Q: What does r2SCAN meta-GGA give for W2ZrN4 (Pbcn) (elements: metals)?
A: The minimum swap energy ΔE_swap over pairs of unlike atoms is 3.81 eV.

Task: estimate the r2SCAN meta-GGA result for L12 Al3Sc.
Answer: crystallographic density D_x 3.06 g/cm^3, energy relative to the most stable decomposition products -83 meV/atom, cohesion energy 4.18 eV per atom and density of states at the Fermi level 0.30 per eV per atom
In the lab, it shows a density of 3.032 g/cm³ (X-ray density).

Q: What does r2SCAN meta-GGA give for Zr3TeO8 (100) (P2_1/c)?
A: The γ_surf is 0.09 J m⁻².

Q: What does r2SCAN meta-GGA give for Sc3HfHgB7 (P-3)?
A: The formation energy per atom is -0.86 eV per atom.

Q: What does r2SCAN+rVV10 give for Pb5NaCs6Br18 (01-2) (P-1)?
A: The γ_surf is 0.24 J m⁻².

Task: estimate the r2SCAN+rVV10 result for ThPdS3 (Pnma).
Answer: volume per atom 20.7 Å^3/atom

Task: estimate the r2SCAN+U result for Co7AuAs16O48 (C2/m) (remark: the magnetic order is undecided).
Answer: highest magnetic moment on any atom 2.68 μB, saturation magnetic polarisation J_s 0.03 T and E(lowest non-FM order) − E(FM) -8 meV per magnetic atom

Q: What does r2SCAN meta-GGA give for Ti3Sc2Ge4 (101) (Pnma)?
A: The work function is 3.95 eV.

Q: What does the study of doping limits (r2SCAN, against HSE06's band edges) give for CaCN2 (R-3m)?
A: The n-type doping limit below the CBM is 0.00 eV and the VBM-referenced Fermi energy at the hole-doping limit is 0.97 eV.

Task: estimate the r2SCAN meta-GGA result for InMgAsTe (R3m).
Answer: calculated band gap E_g 0.66 eV

Task: estimate the r2SCANh result for Sr7Ag7CuHgAs8O32 (Cm).
Answer: volume per atom 14.6 Å^3/atom

Task: estimate the HSE06 hybrid DFT result for W2ZrSrN6 (C2/c).
Answer: volume per atom 14.6 Å^3/atom

Task: estimate the r2SCANh result for pyrite-type CdO2.
Answer: formation energy per atom -0.66 eV per atom

Task: estimate the HSE06 hybrid DFT result for Zn(OH)F (Pnma).
Answer: calculated direct band gap 5.13 eV and crystallographic density D_x 4.46 g/cm^3

Q: What does HSE06 hybrid DFT give for ordered KTa0.5Nb0.5O3 (P4/mmm)?
A: The formation energy per atom is -2.66 eV per atom.

Q: What does r2SCAN meta-GGA give for Zr15Hf4ScLiO39 (P1)?
A: The K_0 is 190 GPa.

Q: What does HSE06 hybrid DFT give for As2O5 (P2_1/c)?
A: The net spin moment is 0.00 μB per atom.

Task: estimate the HSE06 hybrid DFT result for Al3O6B (Pm).
Answer: calculated band gap E_g 6.24 eV

Task: estimate the r2SCAN meta-GGA result for Zr4C3Bi2 (P-3m1).
Answer: formation energy per atom -0.84 eV per atom

Q: What does r2SCAN meta-GGA give for RhFeSc2 (Fm-3m)?
A: The net spin moment is 0.00 μB per atom.

Q: What does HSE06 hybrid DFT give for AlYCaO4 (Cmc2_1)?
A: The net spin moment is 0.00 μB per atom.

Task: estimate the r2SCAN+rVV10 result for Bi2Ba2O7 (R-3m).
Answer: crystallographic density D_x 7.40 g/cm^3, energy relative to the most stable decomposition products 55 meV/atom, cohesion energy 4.53 eV per atom and density of states at the Fermi level 0.10 per eV per atom

Task: estimate the r2SCAN meta-GGA result for Pt2Ru (0001) (P-3m1).
Answer: γ_surf 1.54 J m⁻²

Q: What does r2SCAN meta-GGA give for RbZr4O2N3 (R3m)?
A: The formation energy per atom is -2.22 eV per atom.

Q: What does r2SCAN+rVV10 give for ordered Mg0.75Zn0.25O (I4/mmm)?
A: The crystallographic density D_x is 4.51 g/cm^3, the energy relative to the most stable decomposition products is 16 meV/atom and the cohesion energy is 4.99 eV per atom.

Task: estimate the r2SCAN meta-GGA result for Nb3Y2Ge4 (Pnma) (elements: metals).
Answer: minimum swap energy ΔE_swap over pairs of unlike atoms 1.93 eV

Q: What does r2SCAN+rVV10 give for Ga3La8TlN12 (P-1)?
A: The volume per atom is 15.9 Å^3/atom.

Q: What does r2SCAN meta-GGA give for W3BC (Cmcm)?
A: The K_0 is 356 GPa.

Task: estimate the r2SCAN meta-GGA result for Zn8Pd24CoY6Ba6 (Pm-3m) (remark: the magnetic order is undecided).
Answer: net spin moment 0.00 μB per atom

Q: What does r2SCAN+rVV10 give for Li3IrPt4 (P3m1)?
A: The calculated band gap E_g is 0.00 eV.

Task: estimate the HSE06 hybrid DFT result for Zn8Cd7GdGeTe7Se8 (R3m).
Answer: calculated band gap E_g 0.80 eV

Task: estimate the r2SCAN+rVV10 result for HgK2 (20-21) (P6_3/mmc).
Answer: work function 2.36 eV